Simulation summary

r2SCAN+rVV10 predicts that Cs2BaHg2F4 in P-1 has a density of 5.99 g/cm^3 and a cohesive energy per atom of 3.49 eV atom⁻¹.
DFT (r2SCAN) gives trigonal ZnThTeO6 in P312 a density of 7.30 g/cm^3, a decomposition energy (negative if stable) of -14 meV atom⁻¹ and a cohesive energy per atom of 5.22 eV atom⁻¹.
DFT (r2SCAN) predicts that monoclinic tantalum selenide (TaSe3) in P21/m has a density of 7.86 g/cm^3, a decomposition energy (negative if stable) of 46 meV atom⁻¹, a cohesive energy per atom of 4.59 eV atom⁻¹ and a Fermi-level density of states of 0.25 per eV per atom.
r2SCAN+rVV10 gives CsNbSe3 in Cmc21 a density of 5.09 g/cm^3, a decomposition energy (negative if stable) of 6 meV atom⁻¹, a cohesive energy per atom of 4.30 eV atom⁻¹ and a Fermi-level density of states of 0.11 per eV per atom.
r2SCAN+rVV10 gives tetragonal sodium magnesium hydride (Na2MgH4) in I4/mmm a density of 1.46 g/cm^3, a decomposition energy (negative if stable) of 18 meV atom⁻¹ and a cohesive energy per atom of 2.22 eV atom⁻¹.
DFT (r2SCAN) gives hexagonal Lu3Si5H in P-62m a density of 7.34 g/cm^3, a decomposition energy (negative if stable) of 30 meV atom⁻¹, a cohesive energy per atom of 4.87 eV atom⁻¹ and a Fermi-level density of states of 0.16 per eV per atom.
DFT (r2SCAN) gives hexagonal ordered W0.5Mo0.5Se2 in P-6m2 a density of 7.58 g/cm^3, a decomposition energy (negative if stable) of 0 meV atom⁻¹ and a cohesive energy per atom of 4.63 eV atom⁻¹.
DFT (r2SCAN) predicts that PdPo3Te2 in P-3m1 has a density of 8.98 g/cm^3, a decomposition energy (negative if stable) of 68 meV atom⁻¹, a cohesive energy per atom of 2.64 eV atom⁻¹ and a Fermi-level density of states of 0.47 per eV per atom.